Task: estimate the DFT-PBEsol result for Sr incorporated on the Ba sublattice (SrBa) in barium oxide (BaO) (space group P4<sub>2</sub>/mnm, No. 136) (1 out of 16).
Answer: substitution energy -0.19 eV

Q: What does DFT-HSE06 give for Ni incorporated on the Cu sublattice (NiCu) in Ti<sub>3</sub>Cu<sub>2</sub>O (space group P4<sub>1</sub>32, No. 213) (1 out of 8) (remark: doubtful: it includes the strain energy of another functional's geometry)?
A: The substitution energy is -0.43 eV.